Simulation summary

- TaZrCN (space group P6₃mc): MS1 D(E) averaged from about 0.2 eV below to about 0.2 eV above EF 0.247 states/eV per atom
- Cu₂ThSb₂ (space group P3̄m1): HISS+SOC calculated energy gap 0.00 eV
- C₆N₆O₃ (space group P6₃/m): LDA hole effective mass mh* harmonically averaged over directions 5.440 m_0
- MgSc₂Cd (space group P4/mmm): HSE (remark: without LO-TO splitting) ω_max(Γ) 275 cm⁻¹
- Lu2InSe (space group R-3m): GGA-PBEsol min. optical phonon freq. at Γ (imag. as negative) 81.46 cm⁻¹
- Lu₅ScTaO₁₂ (space group P1): MACE-MPA-0 (machine-learned potential) GH 70.81 GPa, polycrystalline Young's modulus (Hill) 184.4 GPa, highest phonon frequency at q = 0 for the cell used in the calculation 732.1 cm⁻¹, formation energy referenced to the R3̄ phases of Sc₆TaO₁₂ and Lu₆TaO₁₂ -0.713 meV atom⁻¹, ν_VRH 0.302, longitudinal wave speed cL in a polycrystal 5.299 km/s
- MoCu₂Al (space group P4/mmm): HSE calculated energy gap 0.00 eV
- MgBe2ZnSe2S2 (space group P2): r²SCAN calculated energy gap 3.14 eV